First-principles data

At the r²SCAN+rVV10 level, the 180-degree domain wall lying in (110) in ferroelectric Pca21 ZrO2 (with the tetragonal pattern kept and the polar layers in register) shows a mean bond distance around Zr atoms in the domain interior of 2.160 Å, a mean Zr bond length at the domain wall of 2.188 Å and a mean zirconium bond length at the transition state of the moving domain wall of 2.224 Å.